DFT results

K2Mg2PSb in P4mm
functional: PBEsol
calculated smallest direct gap: 1.168 eV

AlNbO<sub>4</sub> (aluminum niobate) in No. 65, cell parameters taken from TiNbO<sub>4</sub>
functional: r2SCAN
lowest optical phonon at the zone centre (negative if imaginary): -74.12 cm⁻¹

TiMo2Se6 in P3m1
functional: HSE06+D3(BJ)
density of states within about 0.2 eV of the Fermi level: 0.099 states/eV per atom
shear modulus (Hill average): 42.74 GPa
Young's modulus (Hill average): 104.3 GPa
elastic constant C11: 190.4 GPa
elastic constant C12: 54.62 GPa
elastic constant C13: 18.13 GPa

ZrInSb<sub>2</sub> in No. 38
functional: MS-PBEl
remark: doubtful: it includes the strain energy of another functional's geometry
energy of formation: -0.39 eV/atom